Computed values

DFT (r2SCAN) predicts that BaAu<sub>2</sub>As<sub>2</sub> [P2<sub>1</sub>/m] has a mean radius of the first coordination shell around the arsenic site of 2.690 Å.
DFT (r2SCAN) gives CoRuAs<sub>2</sub> [P2<sub>1</sub>/m] a mean radius of the first coordination shell around the arsenic site of 2.525 Å.
hybrid DFT (HSE06) predicts that In<sub>4</sub>AlAs<sub>5</sub> [Cm] has a mean radius of the first coordination shell around the arsenic site of 2.591 Å.
DFT (r2SCAN) predicts that GaB<sub>5</sub>N<sub>3</sub>As<sub>3</sub> [Cm] has a mean radius of the first coordination shell around the arsenic site of 2.204 Å.
DFT-PBEsol predicts that As<sub>3</sub>Te<sub>2</sub>S<sub>2</sub> [C2/m] (remark: doubtful: a label or description may not fit the structure that was computed) has a mean radius of the first coordination shell around the arsenic site of 2.673 Å.
hybrid DFT (HSE06) gives K<sub>2</sub>CAs<sub>2</sub> [C2/m] a mean radius of the first coordination shell around the arsenic site of 1.758 Å.
DFT (r2SCAN) predicts that Zr<sub>3</sub>Pd<sub>2</sub>Ni<sub>2</sub>Bi<sub>2</sub>As<sub>2</sub> [Pm] has a mean radius of the first coordination shell around the arsenic site of 2.528 Å.